First-principles data

Ta5NbC2N4 (Cm), +1.5% uniaxial strain along [001] / r²SCAN / longest distance from Ta to its first shell of neighbours: 2.214 Å / mean transverse strain: -0.370 %